formula; system; theory; remark; result
gaseous In(NHMe)3⁻; doublet, anion of: tris(methylamido)indium; ωB97X-D3(BJ); -; zero point energy (ZPE) 4.303 eV
cherepanovite (RhAs); geometry optimized at the r²SCAN level, axis convention b < a < c; HSE06 hybrid DFT; -; Sharvin conductance per unit area through the (111) plane 0.358 ×10¹⁵ S/m²
non-crystalline In–Ga–Zn oxide with [In]:[Ga]:[Zn] = 3:1:2; O atom (bonded to 1 In, 1 Ga and 2 Zn at 1.90 to 2.23 Å), pristine, quenched model 7; r2SCAN meta-GGA; "such values missed their lab check; a learned potential made the glass"; "C_Q(¹⁷O) 1.82 MHz; electric field gradient asymmetry parameter 0.83"
the reaction Si2H6* → 2 SiH3* on Si-terminated CoSi2(111) precovered with 3.6 CO per nm²; 1.12 nm² cell; RPBE//rev-vdW-DF2; not checked against measurements; reaction energy with each species adsorbed separately -0.43 eV